Simulation summary

| Formula | Space group | Case | Functional | Defect formation energy [eV] |
|---|---|---|---|---|
| Zr5Sn3S | P6_3/mcm, no. 193 | neutral Vac_Sn center, relative to the pure elements, supercell of 36 atoms | PBEsol | 3.90 |